Calculated properties

adsorbed Mo(CO)₆ on Mo(110) with preadsorbed O at 11.4 atoms/nm², 1.75 nm² surface supercell
functional: rev-vdW-DF2
remark: the layer rearranges into a higher form than its reference, and a lower one may exist; the layer has a lower arrangement that the search missed
shortest bond between an Mo atom of the adsorbate and an Mo atom of the surface: 2.94 angstrom
minimum adsorbate–surface C–Mo distance: 2.09 angstrom
minimum adsorbate–surface O–Mo distance: 2.10 angstrom
maximum Mo-C bond length within the adsorbate: 2.23 angstrom
maximum C-O bond length within the adsorbate: 1.36 angstrom

adsorbed MoOCl₃ on β-phase Mo₂N(001) with a mixed Mo–N termination
functional: rev-vdW-DF2
shortest bond between an Mo atom of the adsorbate and an Mo atom of the surface: 2.78 angstrom
minimum adsorbate–surface Cl–Mo distance: 2.47 angstrom
minimum adsorbate–surface O–Mo distance: 2.01 angstrom
maximum Mo-Cl bond length within the adsorbate: 2.49 angstrom
Mo–O bond distance in the adsorbate: 1.82 angstrom